Computed values

Crystal	Case	Method	Remark	Fermi-contact hyperfine coupling a for silicon-29 [MHz]	Silicon-29 dipolar hyperfine coupling constant (A∥ − A_iso)/2 [MHz]
4H-carborundum	B_C-Ge_Si pair, 4H polytype, charge 0, spin 1/2, on the hexagonal site of Si and the quasi-cubic site of C, about C1 symmetry, nucleus: Si with 3 C at 1.89 to 1.90 Å and 1 B at 1.91 Å, 1.91 Å from the atom with the most spin, mean of 2 alike	hybrid DFT (HSE06)	the isotropic part lacks core polarization	20.1	0.36